Simulation summary

We ran DFT-PBEsol on TiNi$_6$Ga (P4/mmm) and found that its magnetization M is 0.0 μ_B/atom.